Task: estimate the rev-vdW-DF2 result for SiHOCH(CH$_2$N(CH$_3$)$_2$)(CH$_3$)(ads) on Ni(111) (remark: this method missed its lab check).
Answer: formation energy (against CH4(g), NH3(g), H2O(g), SiH4(g) and H2(g)) 1.66 eV

Q: What does rev-vdW-DF2//r2SCAN+rVV10 give for HF-adsorbed α-quartz SiO$_2$ (0001) surface, 9.7 geminal silanol groups/nm² (coverage 0.70 per nm², intact) (remark: the same calculation in r2SCAN+rVV10 missed its lab check)?
A: The adsorption energy (negative if bound) is -0.55 eV.

Q: What does rev-vdW-DF2 give for CH3NH adsorbed on Si-terminated hexagonal MoSi2(10-11)?
A: The shortest bond from adsorbate N to surface Si is 1.84 Å, the shortest bond from adsorbate N to surface Mo is 2.31 Å, the C-H bond length within the adsorbate is 1.10 Å, the C-N bond length within the adsorbate is 1.48 Å and the N-H bond length within the adsorbate is 1.03 Å.

Task: estimate the r²SCAN result for N impurity at the bcc-Mo Σ11(332)[1-10] STGB (one solute atom per 0.93 nm²) (remark: this method missed its lab check).
Answer: segregation energy from an interstitial site in bulk Mo (negative if bound) (most stable site) -2.26 eV

Q: What does r2SCAN + a Boltzmann size-effect model give for CrB-type calcium monosilicide in Cmcm (averaged over orientations, single crystal with fully diffuse surfaces) (remark: not checked against measurements; its bulk resistivity comes from a calculation that missed its lab check)?
A: The thin-film resistivity at 295 K (5 nm thick) is 80.8 μΩ cm, the thin-film resistivity at 295 K (10 nm thick) is 62.2 μΩ cm, the thin-film resistivity at 295 K (20 nm thick) is 52.2 μΩ cm and the thin-film resistivity at 295 K (50 nm thick) is 46.2 μΩ cm.

Task: estimate the r²SCAN result for Al-site Cd in CuAu-ordered GaAlAs$_2$ in P-4m2 (an ordered alloy).
Answer: distance from the Cd atom to its nearest neighbour, As (charge 0) 2.58 Å, displacement of the Cd atom from the lattice site (charge 0) 0.02 Å, distance from the Cd atom to its nearest neighbour, As (charge -1) 2.59 Å and displacement of the Cd atom from the lattice site (charge -1) 0.01 Å

Task: estimate the r2SCAN + T-matrix and Boltzmann transport result for interstitial H in MgO in Fm-3m (charge +1, no free-carrier scattering, 1e20 defects/cm³) (remark: this method missed its lab check on dopants that give free carriers; the defect's scattering is probably a little low).
Answer: lattice thermal conductivity at 300 K (with only the defect's force-constant change, as if it had no mass) 42.9 W/(m K)

Q: What does transition-state theory on RPBE//r2SCAN+rVV10 give for the reaction O-Zr(NEtMe)3* + H2O → O-Zr(NEtMe)2(OH)* + HNEtMe (co-reactant's ligand exchange; following O-H* + Zr(NEtMe)4 → O-Zr(NEtMe)3* + HNEtMe; the grafted Zr is bonded to two O of the surface) on hydroxylated m-ZrO$_2$(-111) (4.5 bridging OH nm⁻²) (1.33 nm² cell) (remark: r2SCAN+rVV10 missed its lab check on barriers; the barrier may be largely the molecule's release from another site)?
A: The log10 of the rate constant of crossing the barrier in s⁻¹ (from the adsorbed state, 400 °C) is 8.5.

Q: What does r2SCAN+rVV10 give for WCl$_6$ adsorbate on a clean CoSi$_2$(111) substrate ending in a Si/Co/Si trilayer (coverage 0.91 per nm², intact) (remark: not checked against measurements; at best metastable, as a reacted form is lower in r2SCAN+rVV10)?
A: The adsorption energy (negative if bound) is -1.95 eV.

Q: What does PBE0-D3(BJ) give for the gas-phase reaction [ZnMe(NEtMe)]2 → 2 ZnMe(NEtMe) (remark: not checked against measurements)?
A: The dissociation enthalpy at 298 K is 126.7 kJ/mol and the reaction entropy at 298 K and 1 bar is 197 J/(mol K).

Task: estimate the LDA result for a rutile cell of 8 TiO$_2$ formula units in which 1 Al and 1 Ta occupy Ti sites (lowest arrangement found, (110) film clamped to the lattice of SnO2, space group Cm, the ideal rutile cell's axes a ≤ b, single domain at 0 K and fixed strain) (remark: the same calculation in r2SCAN+rVV10 missed its lab check; functionals give different space groups; for one orientation of the dopants; the cell is polar, so this may be a frozen ferroelectric's response; undoped rutile TiO2 comes out much too soft).
Answer: permittivity between fields of ±1 MV/cm (normal to the film) 69.2, polarization induced by 1 MV/cm (normal to the film) 6.03 μC/cm² and energy density stored at 1 MV/cm (normal to the film) 2.87 J/cm³

Task: estimate the LAK on r2SCAN geometries result for a Ga atom (neighbours O at 1.89, 1.99, 2.01 and 2.02 Å; nearest metal Ga at 3.10 Å; 2.43 Å from the defect) with the most spin in its sphere at an O vacancy holding two H (charge +1; as one H on metal and a hydroxyl; the missing O was bonded to 3 Ga; nearest metals Ga at 1.9 Å, Ga at 1.9 Å, Ga at 2.5 Å, Ga at 3.3 Å and Ga at 3.5 Å) in amorphous Ga2O3 (remark: not checked against measurements; a learned potential made the glass; the isotropic part lacks core polarization; this form is never the stable one in HSE06).
Answer: isotropic ⁶⁹Ga hyperfine coupling 3903 MHz, principal ⁶⁹Ga hyperfine value (smallest in size) 3838 MHz, principal ⁶⁹Ga hyperfine value (middle in size) 3844 MHz and principal ⁶⁹Ga hyperfine value (largest in size) 4027 MHz

Q: What does LAK on r2SCAN geometries give for an O atom (bonded to 1 In, 1 Ga and 2 Zn; to 1 In, 1 Ga and 1 Zn without the defect; 3.28 Å from the defect) at an O vacancy holding one H (charge -1; as H on metal; the missing O was bonded to 3 In and 1 Ga; nearest metals Ga at 1.6 Å, In at 2.2 Å, In at 2.4 Å, In at 2.5 Å and Ga at 3.4 Å) in amorphous In-Ga-Zn oxide (In:Ga:Zn = 2:1:2) (remark: such values missed their lab check; a learned potential made the glass; the structure isn't a minimum in HSE06; it may ionize in a larger cell; metals trap two of the electrons, and in HSE06 such forms are almost never as stable as charge +1)?
A: The quadrupole coupling C_Q of ¹⁷O is 3.20 MHz.

Task: estimate the B2GP-PLYP-D3(BJ)//ωB97X-D3(BJ) result for H⁻ production by DEA to gas-phase NHF2 with NF2 as the neutral fragment (remark: not checked against measurements).
Answer: thermochemical threshold energy at 0 K 2.49 eV

Task: estimate the harmonic transition-state theory on RPBE//rev-vdW-DF2 result for NH$_2$* + O* → NH* + OH* on Rh(211).
Answer: log10 of the forward rate constant in s⁻¹ (200 °C, per site at unit coverages) -0.8, log10 of the forward rate constant in s⁻¹ (300 °C, per site at unit coverages) 1.5, log10 of the forward rate constant in s⁻¹ (400 °C, per site at unit coverages) 3.1 and log10 of the backward rate constant in s⁻¹ (300 °C, per site at unit coverages) 3.3

Task: estimate the collision-limit rate theory on PBE0-D3(BJ)//ωB97X-D3(BJ) result for gas-phase ligand exchange between HfF$_4$ and AlH$_3$ to form HfHF$_3$ and AlH$_2$F (remark: not checked against measurements; no saddle was found, and the real rate may be far lower; the pair may be trapped as a complex).
Answer: log10 of an upper bound on the rate constant in cm³ molecule⁻¹ s⁻¹ (100 °C, high-pressure limit) -12.2, log10 of an upper bound on the rate constant in cm³ molecule⁻¹ s⁻¹ (200 °C, high-pressure limit) -11.3, log10 of an upper bound on the rate constant in cm³ molecule⁻¹ s⁻¹ (300 °C, high-pressure limit) -10.7 and log10 of an upper bound on the rate constant in cm³ molecule⁻¹ s⁻¹ (400 °C, high-pressure limit) -10.3

Task: estimate the ωB97X-D3(BJ) result for the gas-phase reaction Ru(C2H5)Cp(CO) + B(OH)(OSiH3)2 → RuH(OB(OSiH3)2)(C2H5)Cp(CO) (second reactant: a molecular model of boron's hydroxyl; surface modeled: silica) (remark: a species has a lower, rearranged form).
Answer: Hirshfeld charge on the Ru in the product 0.45 e

Task: estimate the r2SCAN+rVV10 result for wurtzite-type Al$_{0.75}$Sc$_{0.25}$N with magnesium substituted on 8.33% and titanium on 8.33% of the cation sites (stress-free, one quasi-random Al28Sc12Ti4Mg4N48 cell).
Answer: static permittivity perpendicular to c (at fixed strain) 9.75 and static permittivity along c (at fixed strain) 13.86

Q: What does ωB97M-V//ωB97X-D3(BJ) give for the gas-phase dissociation FeCp(SiH3)(CO)2⁻ → FeCp(SiH3)(CO)⁻ + CO (remark: not checked against measurements; the double hybrid and the other functionals disagree)?
A: The dissociation energy at 0 K is 0.62 eV.

Task: estimate the HSE06 result for H interstitial in 2:3:1 (In:Ga:Zn) amorphous In-Ga-Zn oxide (mean over 4 sites with 2 In around the site) (remark: a learned potential made the glass; not checked against measurements; in r2SCAN it would probably ionise first at some sites).
Answer: lowest single-hop barrier (charge -1, H moves among the metals) 1.08 eV

Task: estimate the HSE06 result for Na on Mo's site in free-standing monolayer 2H-MoS2 (remark: such values missed their lab check).
Answer: transition level above valence band (+1/0) 0.22 eV, transition level below conduction band (+1/0) 2.00 eV, transition level relative to the vacuum level (+1/0) -6.15 eV, transition level above valence band (0/-1) 1.13 eV, transition level below conduction band (0/-1) 1.09 eV and transition level relative to the vacuum level (0/-1) -5.24 eV

Q: What does r²SCAN give for nickel monosilicide in Pnma (MnP-type structure, axes b < a < c, in biaxial tension in (100), equal strains in the plane, free along its normal) (remark: not well converged with the k-mesh, so an early peak may not be real)?
A: The mean in-plane true stress (at 7% biaxial strain) is 12.8 GPa, the mean in-plane true stress (at 7.2% biaxial strain) is 12.6 GPa, the mean in-plane true stress (at 7.5% biaxial strain) is 11.2 GPa and the mean in-plane true stress (at 8% biaxial strain) is 10.7 GPa.

Task: estimate the r2SCAN+rVV10 result for polar orthorhombic (Pca21) ZrO2 with Sc on 6.25% of the cation sites and compensating vacancies on 1.56% of the O sites ((001) film at -2% biaxial strain, one quasi-random Zr30Sc2O63 cell, uniform polarization reversal with the polar and spacer layers swapping roles).
Answer: volume per cation site (at the transition state) 32.96 Å³ and calculated band gap (at the transition state) 4.16 eV

Task: estimate the r²SCAN result for C on Ge's site next to interstitial H in diamond-cubic Ge in Fd-3m (at the measured lattice, charge -1, C3v symmetry, local vibrational mode: the 2nd highest of 4, a bend or wag of H across its bond to C, 2-fold degenerate).
Answer: harmonic wavenumber 1060 cm-1, harmonic wavenumber (64-site cell, one k-point) 1069 cm-1, harmonic wavenumber (D in place of the defect's H) 772 cm-1 and harmonic wavenumber (¹³C in place of ¹²C at the defect's C) 1058 cm-1

Q: What does a collision-limit estimate on r2SCAN-D4//PBE0-D3(BJ) with Lindemann falloff give for the gas-phase reaction Al(N(CH3)2)(CH3)2 → Al(N(CH3)2)(CH3) + CH3 (remark: not checked against measurements)?
A: The log10 of an upper bound on the rate constant in s⁻¹ (300 °C, in 100 Pa of N2) is -11.1.

Q: What does r2SCAN+rVV10 give for Si-doped wurtzite Al$_{0.67}$Sc$_{0.33}$N with Si on 12.5% of cation sites and charge-compensating vacancies on 4.17% of cation sites (stress-free, one quasi-random Al24Sc16Si6N48 cell) (remark: this method missed its lab check)?
A: The optical permittivity perpendicular to c is 5.02 and the optical permittivity along c is 5.20.

Q: What does r2SCAN + spin-orbit coupling + Boltzmann transport with a constant mean free path give for triclinic RhBi$_2$ (r2SCAN structure, axes a < b < c) (remark: the same calculation in r2SCAN missed its lab check; without dispersion, so weakly bound layers or chains may lie too far apart)?
A: The apparent carrier density from the size of the mean Hall coefficient at 295 K is 0.142 ×10²² cm⁻³ and the Hall mobility at 295 K per nm of mean free path is 4.45 cm²/(V s).

Task: estimate the r2SCAN ΔSCF result for an interstitial Ti atom in monoclinic hafnium oxide in P2$_1$/c (charge +4, atom: O with 1 Ti at 1.83 Å and 3 Hf at 2.22 to 2.26 Å, 1.8 Å from the defect) (remark: such values missed their lab check).
Answer: core-level O 1s binding-energy shift (relative to the same site in the perfect crystal) 2.09 eV, core-level O 1s binding-energy shift (relative to the mean over O's sites in the perfect crystal) 1.85 eV, initial-state part of the O 1s shift (relative to the same site in the perfect crystal) 2.31 eV and final-state (screening) part of the O 1s shift (relative to the same site in the perfect crystal) -0.22 eV

Q: What does CCSD(T)//ωB97X-D3(BJ) give for the gas-phase ion-pair dissociation e⁻ + RuOBr$_4$ → RuBr$_4$⁺ + O⁻ + e⁻ (remark: not checked against measurements; some of this molecule's thresholds have a large triples correction)?
A: The thermochemical threshold energy at 0 K is 11.15 eV.

Task: estimate the harmonic transition-state theory on optB88-vdW//rev-vdW-DF2 result for the reaction cyclo[CH2CH2CHCHCH]* → CpH* + H* on Si-terminated PtSi(011) (axes b < a < c) (remark: the same calculation in rev-vdW-DF2 missed its lab check on barriers).
Answer: log10 of the forward rate constant in s⁻¹ (200 °C) 5.7, log10 of the forward rate constant in s⁻¹ (300 °C) 7.2, log10 of the forward rate constant in s⁻¹ (400 °C) 8.2 and log10 of the backward rate constant in s⁻¹ (300 °C, per site at unit coverages) 2.3

Task: estimate the r2SCAN+rVV10//rev-vdW-DF2 result for CH$_3$CH(CH$_3$)CH$_3$ adsorbed on RhAl(110) exposing both Al and Rh atoms (remark: the same calculation in rev-vdW-DF2 missed its lab check).
Answer: adsorption energy (negative if bound) -0.58 eV and formation energy (against CH4(g) and H2(g)) 1.58 eV

Task: estimate the rev-vdW-DF2 result for the elementary step CH$_2$CN* → CH$_2$* + CN* on Ni-terminated δ-phase Ni$_2$Si(100) (b < a < c setting) (remark: this method missed its lab check).
Answer: activation barrier from the adsorbed reactant 1.04 eV